Computed values

We ran r2SCAN0 on cubic aluminium fluoride and found that its magnetization M is 0.0 μ_B/atom.